| Compound | Space group | Case | Functional | Remark | Result |
|---|---|---|---|---|---|
| trigonal Mg2Hg2Se3Te | P3m1, #156 | - | SevenNet-l3i5 (machine-learned potential) | - | E_f -0.6 eV per atom |
| monoclinic MgSn2HgTe4 | P2/m, #10 | - | rVV10 | - | computed band gap 0.0 eV |
| Al2In2PAsSb2 | Fmm2 | -1% uniaxial strain along [100] | PET-OMat-S (machine-learned potential) | without LO-TO splitting | highest-frequency Γ mode without LO–TO splitting 356 1/cm |
| Cs3RbBr3I | Amm2 | - | WC | doubtful | harmonic mean of the directional hole effective masses 2.041 m₀ |
| tetragonal HfZrSn | I4mm, #107 | - | LDA | - | mean atomic volume 21 Å3/atom |
| cubic ScTiW4 | F-43m, #216 | - | r2SCAN+rVV10 | - | mean atomic volume 18 Å3/atom |
| AuAg | R-3m | - | LDA | - | mean atomic volume 16 Å3/atom |
| monoclinic InAl7N5AsP2 | Pm, #6 | ε_[010] = -1%, uniaxial | PBEsol | - | computed band gap 0.0 eV |